r2SCAN meta-GGA gives an ordered alloy with Cr on 1 of 8 Ti sites in TiN (space group Fm-3m) (neutral Ti7CrN8 cell of symmetry Fm-3m, in tension along [100], other stresses relaxed) (remark: the magnetic moment jumps along the path) a volume change (at 1% tensile strain) of 0.6 %, a volume change (at 2.5% tensile strain) of 1.6 %, a volume change (at 5% tensile strain) of 3.3 %, a volume change (at 6.2% tensile strain) of 4.1 % and a volume change (at 7% tensile strain) of 4.7 %.
rev-vdW-DF2//r2SCAN+rVV10 predicts that the reaction Ga(C2H5)3(g) + H* → Ga(C2H5)2* + C2H6(g) (exchange with a surface group; the molecule's C atom bonds to the surface group's H atom, and the rest of the molecule stays on the surface) at a surface P atom on H:GaP(001)-2×2 (one H on each dimer, 1.18 nm² cell) (remark: not checked against measurements) has an adsorption energy before reaction (negative if bound) of -1.07 eV, a reaction energy (from the separated reactants to the separated products) of -1.49 eV and a reaction energy (from the separated reactants to the adsorbed products, before desorption) of -1.40 eV.
HSE06 hybrid DFT predicts that Ca on Ga's site next to Mg on Ga's site in wurtzite GaN (space group P63mc) (in its lowest form at each charge) (remark: not checked against measurements) has a change in formation energy at a hydrostatic volume change of -1.5% (charge 0) of 268 meV, a change in formation energy at a hydrostatic volume change of +1.5% (charge 0) of -267 meV, a change in formation energy at -2% biaxial strain in the (001) plane (charge 0) of 628 meV, a change in formation energy at +2% biaxial strain in the (001) plane (charge 0) of -705 meV, a change in formation energy at -1% strain under uniaxial stress along [100] in the most favourable orientation (charge 0) of 103 meV and a change in formation energy at +1% strain under uniaxial stress along [100] in the most favourable orientation (charge 0) of -124 meV.
r2SCAN+rVV10//rev-vdW-DF2 gives CH2C(O)CHC(CH2)O* → CH2C(O)CHC(CH)O* + H* on Rh(100) (remark: the same calculation in rev-vdW-DF2 missed its lab check) an activation barrier from the adsorbed reactant of 0.81 eV.
ωB97M-V/SMD//B3LYP-D4 with 12 explicit outer waters plus a DLPNO-CCSD(T) correction found without them predicts that the dissociation equilibrium [Co(C2HO4)(H2O)5]²⁺ ⇄ H⁺ + [Co(C2O4)(H2O)4]⁺ + H2O in aqueous medium (ligand, in any protonation state: oxalate) (remark: the same calculation in ωB97M-V/SMD missed its lab check; the method's mean absolute error on like measurements is 1.9 log units; a structure keeps a stray imaginary mode; a large T1 diagnostic) has a pKa at 25 °C of -9.8.
a mean-field microkinetic model on rev-vdW-DF2 (worse than guessing on published processes) predicts that thermal ALD of Ru on Ru(10-15) from Ru(PhEt)(chd), then O2 (doses: 10 Pa for 2 s then 100 Pa for 10 s, with 5 s purges, PhEt: ethylbenzene, chd: 1,3-cyclohexadiene) (remark: this model missed its lab check; every site acts as a step edge in the model; the precursor already loosens a ligand as it lands; the model has no sink for the precursor's carbon, so any that stays limits growth; saturation is unsure, as dense layers rebuild the surface; unlimited, CVD-like growth from an endless supply of gas, with solid C favoured) has a net Ru growth per cycle (400 °C) of 270 atoms/nm².
rev-vdW-DF2 predicts that a bilayer of α-In2Se3-type Al2Te3 (fourfold side down) in AbBcA AbBcA stacking (sites lettered from the bottom, anions in capitals) (remark: not checked against measurements; rough, as the gap is nearly or fully closed; sensitive to the choice of valence shells) has an energy relative to AbBcA BcCaB stacking of 98.58 meV per unit cell and an interlayer spacing between the facing atomic planes of 4.191 Å.
HISS gives N on O's site near the interface of amorphous Al2O3 on amorphous In3GaZn2O8 (2.4 Å into the amorphous In3GaZn2O8 from interface 1, at a site bonded to 2 Ga + 1 Zn) (remark: one site in one model; a metastable level in HSE06; the glass itself may hold the carrier; includes a wider rearrangement of the stack; not converged with the cell's size; its depth differs with its charge; the same calculation in HSE06 missed its lab check) a transition level above valence band of amorphous In3GaZn2O8 (+5/+4) of 2.47 eV.